GGA-PBEsol run on AlPO4 (P21, no. 4), (0 0 1) facet, slab thickness = 4.5 Å finished: mean nearest-neighbour distance = 1.572 angstrom, film thickness (nucleus to nucleus) = 2.393 angstrom, minimum interatomic distance = 1.527 angstrom